DFT results

We ran r2SCAN+rVV10 on a (001) slab of SnBa2 (Pnma) and found that its IP is 2.33 eV.

We ran TASK on open-framework Si (Si24) and found that its computed TASK lowest direct band gap minus fundamental band gap is 0.09 eV.

When a (210) slab of NOF (Pnma) is calculated with r2SCAN+rVV10, the surface energy σ is 0.13 J/m2.

We ran DFT-r2SCAN on Ga12HgK4Sb4P6 (I-43m) and found that its average volume per atom is 23.8 Å^3/atom.

When LuB2C2 (P4/mbm) is calculated with DFT-r2SCAN, the net magnetic moment μ is 0.00 Bohr magnetons per atom.

When Al3RuNi2 (P-3m1) is calculated with DFT-r2SCAN, the formation energy is -0.69 eV per atom.

When B2AsP (I-42d) (temperature: 300) is calculated with Boltzmann equation in r2SCAN, the isotropic average of the lattice thermal conductivity at 300 K at the r2SCAN level is 257.9 W/mK, the lowest directional κL at 300 K (r2SCAN, phonon BTE) is 257.85 W/mK, the max/min LTC anisotropy at 300 K (DFT-r2SCAN + BTE) is 1.00, the mean relative phonon linewidth at 300 K (BTE, r2SCAN) is 0.12 % and the ratio of coherence conductivity κc to total lattice thermal conductivity κL at 300 K (BTE with the r2SCAN functional) is 0.09 %.

When Al7Ga2Li11 (R-3m) is calculated with DFT-r2SCAN, the shear modulus μ is 32 GPa and the Young's modulus is 78 GPa.